porous OSG (SiCOH) network of composition Si27C18O45H54 with three Si atoms for every two methyl groups, reaction Si-CH3 + HF → Si-F + CH4 of one molecule with one Si-CH3 bond, one representative site, d(Si–C) = 1.84 Å, attacked Si bound to 3 O + 1 C, leaving C to 3 H + 1 Si, ∠Si–C–X = 111°, 111°, 111° by transition-state theory on r²SCAN+rVV10 (remark: not checked against measurements; the glass is a bond-switching model; no tunnelling or back reaction) -> base-10 logarithm of the ZPE-inclusive rate prefactor in s⁻¹ at 25 °C 14.0, log₁₀ k (k in s⁻¹, from the reactant complex, 400 °C) 0.2, base-10 logarithm of the per-bond reaction rate in s⁻¹ under equilibrium with the gas phase (p = 1 bar, T = 400 °C) -5.0, base-10 logarithm of the ZPE-inclusive rate prefactor in s⁻¹ at 400 °C 13.2, log₁₀ k (k in s⁻¹, from the reactant complex, 900 °C) 5.4, base-10 logarithm of the per-bond reaction rate in s⁻¹ under equilibrium with the gas phase (p = 1 bar, T = 900 °C) -0.5
SiBCN glass (H atomic fraction 8%, model stoichiometry Si28B24N54C8H10), reaction B-C + H2 → B-H + H-C of one molecule with one B-C bond, single typical site: bond length 1.55 Å, B under attack with 2 N and 1 C neighbors, departing C with 2 B and 2 Si neighbors at 99°, 111° and 118° to the bond by transition-state theory on r²SCAN+rVV10 (remark: not checked against measurements; the glass is a bond-switching model; other bonds change too; no tunnelling or back reaction) -> base-10 logarithm of the ZPE-inclusive rate prefactor in s⁻¹ at 25 °C 10.9, base-10 logarithm of the ZPE-inclusive rate prefactor in s⁻¹ at 400 °C 11.1, base-10 logarithm of the ZPE-inclusive rate prefactor in s⁻¹ at 900 °C 11.0
amorphous hydrogenated silicon-rich nitride (SiN:H) with 13 atomic percent hydrogen (simulation cell Si52N56H16), reaction Si-N + NH3 → Si-NH2 + H-N of one molecule with one Si-N bond, attack on Si with 3 N and 1 Si neighbours at one 1.78 Å bond chosen for a low-lying transition state, the departing N joined to 3 Si at 103° and 113° to the bond by transition-state theory on r²SCAN+rVV10 (remark: not checked against measurements; the glass is a bond-switching model; no tunnelling or back reaction) -> base-10 logarithm of the ZPE-inclusive rate prefactor in s⁻¹ at 900 °C 13.8
borophosphosilicate glass with three B and two P to 14 Si (modelled as Si28B6P4O75), reaction Si-O + H2 → Si-H + H-O of one molecule with one Si-O bond, at one 1.62 Å bond picked as typical, with the attacked Si bonded to 4 O, and the leaving O to 2 Si at an angle of 136° to the bond by transition-state theory on r²SCAN+rVV10 (remark: not checked against measurements; the glass is a bond-switching model; no tunnelling or back reaction) -> base-10 logarithm of the ZPE-inclusive rate prefactor in s⁻¹ at 900 °C 11.4
non-crystalline SiCN hydrogenated to 39 at.% H (cell formula Si36N22C28H54), reaction Si-N + H2O → Si-OH + H-N of one molecule with one Si-N bond, at one 1.77 Å bond chosen for its low-energy transition state, attacked Si coordinated by 2 N and 2 C, leaving N by 1 H and 2 Si at 116° and 118° to that bond by transition-state theory on r²SCAN+rVV10 (remark: not checked against measurements; the glass is a bond-switching model; leaves out any barrier to the bond's final parting; no tunnelling or back reaction) -> base-10 logarithm of the ZPE-inclusive rate prefactor in s⁻¹ at 25 °C 12.5, log₁₀ k (k in s⁻¹, from the reactant complex, 400 °C) 5.7, base-10 logarithm of the per-bond reaction rate in s⁻¹ under equilibrium with the gas phase (p = 1 bar, T = 400 °C) 2.2, base-10 logarithm of the ZPE-inclusive rate prefactor in s⁻¹ at 400 °C 11.6, log₁₀ k (k in s⁻¹, from the reactant complex, 900 °C) 7.9, base-10 logarithm of the per-bond reaction rate in s⁻¹ under equilibrium with the gas phase (p = 1 bar, T = 900 °C) 3.4
reduced-density amorphous SiO2, reaction Si-O + HF → Si-F + H-O of one molecule with one Si-O bond, one scissile bond of 1.62 Å selected for a low-lying transition state, with 4 O around the target Si and 2 Si around the leaving O, whose other bond is at 129° to it by transition-state theory on r²SCAN+rVV10 (remark: not checked against measurements; the glass is a bond-switching model; the attacked bond doesn't fully break; no tunnelling or back reaction) -> base-10 logarithm of the ZPE-inclusive rate prefactor in s⁻¹ at 900 °C 11.7
amorphous SiO2 containing one OH for every six silicon atoms (simulated as Si36O75H6), reaction Si-OH + NH3 → Si-NH2 + H2O of one molecule with one Si-OH bond, at one 1.61 Å bond selected for a low transition-state energy, attacked Si coordinated by 4 O, leaving O by 1 H and 1 Si, Si–O–H angle 125° by transition-state theory on r²SCAN+rVV10 (remark: not checked against measurements; the glass is a bond-switching model; other bonds change too; includes the molecule's move from another atom, where it may react more easily; rough, as the saddle's unstable mode wasn't resolved; no tunnelling or back reaction) -> base-10 logarithm of the ZPE-inclusive rate prefactor in s⁻¹ at 25 °C 12.8, log₁₀ k (k in s⁻¹, from the reactant complex, 400 °C) 3.6, base-10 logarithm of the ZPE-inclusive rate prefactor in s⁻¹ at 400 °C 12.7, log₁₀ k (k in s⁻¹, from the reactant complex, 900 °C) 7.4, base-10 logarithm of the ZPE-inclusive rate prefactor in s⁻¹ at 900 °C 12.7
FSG (SiOF) with 7 at.% F (modeled as Si36F8O68), reaction Si-O + HCl → Si-Cl + H-O of one molecule with one Si-O bond, at one 1.59 Å bond picked as typical, with the attacked Si bonded to 1 F and 3 O, and the leaving O to 2 Si at an angle of 153° to the bond by transition-state theory on r²SCAN+rVV10 (remark: not checked against measurements; the glass is a bond-switching model; rough, as the saddle's unstable mode wasn't resolved; the attacked bond doesn't fully break; no tunnelling or back reaction) -> base-10 logarithm of the ZPE-inclusive rate prefactor in s⁻¹ at 900 °C 11.5
a-SiOₓ (x = 1.75, Si40O70 model), reaction Si-Si + HF → Si-F + H-Si of one molecule with one Si-Si bond, reaction at one typical bond 2.38 Å long, with 3 O and 1 Si around the attacked silicon and 3 O and 1 Si around the outgoing one, whose remaining bonds lie 109°, 110° and 117° from the reacting bond by transition-state theory on r²SCAN+rVV10 (remark: not checked against measurements; the glass is a bond-switching model; other bonds change too; no tunnelling or back reaction) -> base-10 logarithm of the ZPE-inclusive rate prefactor in s⁻¹ at 900 °C 12.2
amorphous hydrogenated silicon nitride (SiN:H) with 20 atomic percent hydrogen (simulation cell Si44N62H26), reaction Si-H + CH3OH → Si-OCH3 + H2 of one molecule with one Si-H bond, at one typical bond of length 1.47 Å, where the Si under attack is bound to H at 1.47 Å and three N at 1.69, 1.70 and 1.71 Å, and the departing H to 1 Si by transition-state theory on r²SCAN+rVV10 (remark: not checked against measurements; the glass is a bond-switching model; no tunnelling or back reaction) -> base-10 logarithm of the ZPE-inclusive rate prefactor in s⁻¹ at 25 °C 12.8, log₁₀ k (k in s⁻¹, from the reactant complex, 400 °C) -8.6, base-10 logarithm of the per-bond reaction rate in s⁻¹ under equilibrium with the gas phase (p = 1 bar, T = 400 °C) -9.4, base-10 logarithm of the ZPE-inclusive rate prefactor in s⁻¹ at 400 °C 11.7, log₁₀ k (k in s⁻¹, from the reactant complex, 900 °C) -0.3, base-10 logarithm of the per-bond reaction rate in s⁻¹ under equilibrium with the gas phase (p = 1 bar, T = 900 °C) -3.6
bridged organosilica glass (SiCOH) with 25% CH2 and 75% O bridges (simulated as Si32C16O48H32), reaction Si-O + NH3 → Si-NH2 + H-O of one molecule with one Si-O bond, for one representative 1.64 Å Si–O bond, attacked Si coordinated by 2 O and 2 C, leaving O by 2 Si, Si–O–Si angle 131° by transition-state theory on r²SCAN+rVV10 (remark: not checked against measurements; the glass is a bond-switching model; rough, as the saddle's unstable mode wasn't resolved; no tunnelling or back reaction) -> base-10 logarithm of the ZPE-inclusive rate prefactor in s⁻¹ at 25 °C 11.7, log₁₀ k (k in s⁻¹, from the reactant complex, 400 °C) -5.7, base-10 logarithm of the per-bond reaction rate in s⁻¹ under equilibrium with the gas phase (p = 1 bar, T = 400 °C) -10.7, base-10 logarithm of the ZPE-inclusive rate prefactor in s⁻¹ at 400 °C 11.4, log₁₀ k (k in s⁻¹, from the reactant complex, 900 °C) 1.5, base-10 logarithm of the per-bond reaction rate in s⁻¹ under equilibrium with the gas phase (p = 1 bar, T = 900 °C) -3.8
amorphous SiOCN with 11% H (modelled as Si40O40N18C10H14), reaction Si-N + NH3 → Si-NH2 + H-N of one molecule with one Si-N bond, at one 1.77 Å bond picked as typical, with the attacked Si bonded to 1 O, 2 N and 1 C, and the leaving N to 3 Si at angles of 107° and 122° to the bond by transition-state theory on r²SCAN+rVV10 (remark: not checked against measurements; the glass is a bond-switching model; other bonds change too; includes the molecule's move from another atom, where it may react more easily; leaves out any barrier to the bond's final parting; no tunnelling or back reaction) -> base-10 logarithm of the ZPE-inclusive rate prefactor in s⁻¹ at 25 °C 15.3, log₁₀ k (k in s⁻¹, from the reactant complex, 400 °C) -0.8, base-10 logarithm of the ZPE-inclusive rate prefactor in s⁻¹ at 400 °C 14.2, log₁₀ k (k in s⁻¹, from the reactant complex, 900 °C) 5.3, base-10 logarithm of the ZPE-inclusive rate prefactor in s⁻¹ at 900 °C 13.9